| Formula | Symmetry | Case | Method | Remark | Result |
|---|---|---|---|---|---|
| GaAl2N3 | #129 | +2.4% equibiaxial strain in (110), other strain components zero | PBEsol | - | energy relative to the unstrained cell 16.21 meV/atom; mean in-plane stress, positive in tension 11.86 GPa |
| CsAg2YCl6 | R-3 | - | PBEsol | - | bulk modulus 14 GPa |
| InGaB2N3Sb | #8 | - | PBEsol | - | density of states within about 0.2 eV of the Fermi level 0.162 states/eV per atom |
| BePb3STe3 | #160 | - | PET-OMat-S (machine-learned potential) | - | shear modulus (Hill average) 7.30 GPa; Young's modulus (Hill average) 20.21 GPa; elastic constant C11 38.86 GPa; elastic constant C12 21.55 GPa; elastic constant C13 20.48 GPa; elastic constant C33 64.10 GPa |
| VMoSSe3 | #156 | - | PBEsol | - | density of states within about 0.2 eV of the Fermi level 0.219 states/eV per atom; spin polarisation near the Fermi level -20.07 %; largest spin moment on one atom 1.102 μB |
| Ta5NbN10 | #38 | - | PBEsol | - | bulk modulus 253 GPa |
| In2SSe2 | Imm2 | - | HSE06 | - | formation energy -0.64 eV per atom |
| MgCd2S2Se | #44 | pressurized to 1 GPa | PET-MAD-S 1.6+D3(BJ) (machine-learned potential) | without LO-TO splitting | highest zone-center phonon 356 cm⁻¹ |
| Nb4Mn | I4/m | +3% biaxial strain in the (001) plane | HSE06 | - | lowest optical phonon at the zone centre (negative if imaginary) 149.8 cm⁻¹ |
| BaSrZn2In2 | #164 | - | HSE12 | - | density of states within about 0.2 eV of the Fermi level 0.291 states/eV per atom; shear modulus (Hill average) 24.65 GPa; Young's modulus (Hill average) 59.88 GPa; elastic constant C11 85.17 GPa; elastic constant C12 20.94 GPa; elastic constant C13 15.99 GPa |
| SbSF | Pnma | - | PET-MAD-S 1.6+D3(BJ) (machine-learned potential) | - | highest zone-centre vibration of the computed cell 350.1 cm⁻¹ |
| WRu3Si4 | R3 | - | r2SCAN | - | formation energy -0.48 eV per atom |